First-principles data

1. NaBi(CO3)2 in Pmc2_1, orthorhombic: DFT-r2SCAN mean Bader charge (Na) 0.90 e, mean Bader charge (Bi) 2.12 e, mean Bader charge (C) 2.35 e, mean Bader charge (O) -1.29 e
2. CeZnSn in P6_3/mmc, hexagonal: DFT-r2SCAN field gradient Vzz (Zn) 1.65 ×10²¹ V/m², field gradient's asymmetry (Zn) 0.01, quadrupole coupling size (Zn) 4.87 MHz, highest NQR line (Zn) 1.46 MHz, field gradient Vzz (Sn) -6.92 ×10²¹ V/m², field gradient's asymmetry (Sn) 0.00
3. Ba2Eu3Si7 in P-62m, hexagonal, 151Eu Mössbauer spectroscopy: DFT-r2SCAN isomer shift against EuF3 (Eu) -8.3 mm/s, quadrupole coupling (Eu) 4.02 mm/s, field gradient Vzz (Eu) 3.20 ×10²¹ V/m², field gradient's asymmetry (Eu) 0.20
4. Cd2Re2O7 in Fd-3m: DFT-r2SCAN (remark: With all its spins parallel, the crystal lies 4.4 meV per spin above this order in r2SCAN, which is far more than in the model. So its spins don't follow the model, and none of these values can be relied on) mean spins with what they induce (Re) 1.76 μB
5. BiClF2 in Cmcm, orthorhombic: r²SCAN+rVV10 electrons per atom (filled shells, F 2p) 5.6, band centre from the valence band top (filled shells, F 2p) -3.05 eV
6. Rb2TaTe3 in P-1, triclinic: r²SCAN+rVV10 mean Bader basin volume (Rb) 30.8 Å³, mean Bader basin volume (Ta) 19.6 Å³, mean Bader basin volume (Te) 55.3 Å³
7. TlErP2Se6 in P2_1, monoclinic: r²SCAN+rVV10 mean electron effective mass 1.50 electron masses
8. La4Zn2O in I4/mmm, tetragonal: DFT-r2SCAN interband ε2 (0.5 eV) 15, interband ε2 (0.75 eV) 33, interband ε2 (1 eV) 39, interband ε2 (1.25 eV) 34, interband ε2 (1.5 eV) 27, interband ε2 (2 eV) 21
9. UTe4Cl6 in C2/m, monoclinic: r²SCAN+rVV10 net magnetic moment 0.18 μB per atom
10. NbGaSb in P4/nmm: DFT-r2SCAN wavelength (dip in reflectance) 600 nm, reflectance (dip in reflectance) 39 %
11. Li4CaBi2 in R-3m: DFT-r2SCAN electron mass (in the ab plane) 0.49 m_e, electron mass (along c) 0.25 m_e
12. Gd2InSbO7 in Imma: DFT-r2SCAN mean Bader basin volume (Gd) 14.5 Å³, mean Bader basin volume (In) 11.8 Å³, mean Bader basin volume (Sb) 9.0 Å³, mean Bader basin volume (O) 13.6 Å³
13. SrRuIr2Ga4 in R-3m, rhombohedral: DFT-r2SCAN reflectance (450 nm) 48 %, reflectance (550 nm) 48 %, reflectance (633 nm) 50 %, reflectance (650 nm) 51 %
14. C20H22B2N2O14 in P-1: r²SCAN+rVV10 electron density of states mass 6.0 m_e, effective density of conduction states at 300 K 3.7e+20 per cm³, distance to the next conduction band 0.54 eV, hole mass 3.4 m_e, hole density of states mass 5.4 m_e, effective density of valence states at 300 K 3.2e+20 per cm³
15. Rh3In2Sb in Cmcm, orthorhombic: DFT-r2SCAN resistivity times mean free path along worst axis 33.0 ×10⁻¹⁶ Ω m²
16. LaErS3 in P2_1/m, monoclinic: DFT-r2SCAN formation energy -2.48 eV per atom